DFT results

According to r2SCAN meta-GGA, Rh2Ir2Cu (No. 164) has a reflectance (λ = 450 nm) of 67 %, a reflectance (λ = 550 nm) of 72 %, a reflectance (λ = 633 nm) of 75 % and a reflectance (λ = 650 nm) of 76 %.

According to r2SCAN meta-GGA, Ca2ScPt7Si3 (No. 119) has a resistivity–mean free path product along the worst axis of 112 ×10⁻¹⁶ Ω m².

At the r2SCAN meta-GGA level, BaCa8Mg4 (I4/mmm) shows an absolute value of eQV_zz/h at the magnesium nucleus of 1.74 MHz and a max. NQR freq. (Mg) of 0.494 MHz.

At the r2SCAN+rVV10 level, Pd5PtSe12 (C2/m) shows a computed band-gap energy of 0.0 eV.

According to r2SCAN meta-GGA, SrPtSi2 (No. 63) has a real part of the dielectric function at 633 nm of -0.78 and an imaginary part of the dielectric constant at a wavelength of 633 nm of 11.

At the r2SCAN meta-GGA level, Rh4IrPt7 (P-3m1) shows a Rh-4d N(EF) per eV per Rh atom of 1.92, an Ir-5d N(EF) per eV per Ir atom of 1.19 and a Pt-5d N(EF) per eV per Pt atom of 1.45.

At the r2SCAN meta-GGA level, Ti3Ta (No. 63) shows a Ti–Ti nearest-neighbor distance of 2.75 Å and a Ta–Ta nearest-neighbor distance of 2.80 Å.

At the r2SCAN meta-GGA level, Sc5Al2Bi (No. 140) shows an average volume of scandium atoms by Bader partitioning of 14.9 Å^3, an average volume of aluminum atoms by Bader partitioning of 32.2 Å^3 and an average volume of bismuth atoms by Bader partitioning of 40.4 Å^3.

At the r2SCAN meta-GGA level, HoCuGe (P63mc) shows a volume-normalized absorption cross section of a small nanosphere in water (400–700 nm) of 16 μm²/μm³ and a volume-normalized absorption cross section of a small nanosphere in water (700–1350 nm) of 2.1 μm²/μm³.

At the r2SCAN meta-GGA level, Sc6In2O (No. 225) shows a magnetisation μ0M of 0.24 T and a P(EF) of 74 %.

According to r2SCAN meta-GGA, Ag2GaS3 (Cc) has a NN Ga–S separation of 2.26 Å and a NN Ag–S separation of 2.46 Å.

At the r2SCAN meta-GGA level, Mg5Rh6Sn (Cmmm) shows a volume of 15 A^3/atom.